Computed values

1. C22H15Cl2O6P [P1]: MGGAC (remark: doubtful) m<sub>e</sub>* 4.61 m_0
2. BrI [Cmcm, no. 63], under biaxial strain of -3% in the (001) plane, other dimensions fixed: optPBE-vdW (remark: doubtful: it relaxed to a cell whose proportions differ from the given one's by over 8%) m<sub>e</sub>* 0.77 m_0
3. ZnBe<sub>2</sub>CdS<sub>4</sub> [P3m1, no. 156]: hybrid DFT (HSE06) m<sub>e</sub>* 0.31 m_0
4. C<sub>5</sub>H<sub>5</sub>NO<sub>3</sub>S [P2<sub>1</sub>/c, no. 14], at a pressure of 2 GPa: TASK m<sub>e</sub>* 2.01 m_0
5. Al<sub>4</sub>Ge<sub>4</sub>Te<sub>3</sub>S [Pm, no. 6]: r2SCAN+D3(BJ) m<sub>e</sub>* 0.25 m_0
6. stannite-type CuMn2InSe4 [I-42m], +1% uniaxial strain along [110], other dimensions held: DFT-PBEsol m<sub>e</sub>* 0.25 m_0
7. WRbCsO<sub>4</sub> [I-4, no. 82]: DFT (r2SCAN) m<sub>e</sub>* 0.65 m_0
8. anosovite-type Ta<sub>3</sub>N<sub>5</sub>, biaxial ε<sub>∥</sub> = +0.5%, (100) plane: DFT-PBEsol m<sub>e</sub>* 0.39 m_0